First-principles data

a-Si0.57Al0.27Mg0.16O1.7 | r2SCAN with HSE06's shift (remark: a learned potential made the glass) | calculated Tauc gap 6.185 eV | refractive index at 633 nm 1.554
amorphous silicon aluminum oxynitride (Si0.79Al0.21O1.548N0.231) | r2SCAN with HSE06's shift (remark: a learned potential made the glass) | calculated Tauc gap 6.327 eV | refractive index at 633 nm 1.594